Computed values

r²SCAN+rVV10 gives Tl3PmSm2S6 in C2/m an electron density of states mass of 3.2 m_e, an effective density of conduction states at 300 K of 1.4e+20 per cm³, a distance to the next conduction band of 0.19 eV, a hole mass of 0.36 m_e, a hole density of states mass of 0.38 m_e and an effective density of valence states at 300 K of 5.8e+18 per cm³.